Calculated properties

Q: What does diffusion Monte Carlo on cohesion (with LDA's fixed nodes) give for 3C-silicon carbide (F4̄3m)?
A: The E_coh (DMC) is 6.48 eV/atom.
When it is measured, the cohesive energy is 6.15 eV per atom (zincblende).

Q: What does DFT (r2SCAN) give for Zr2Cu3Al (P63/mmc)?
A: The calculated density is 7.06 g cm⁻³, the energy above the convex hull of competing phases is 26 meV/atom, the E_coh is 4.74 eV/atom and the DOS at EF is 0.65 per eV per atom.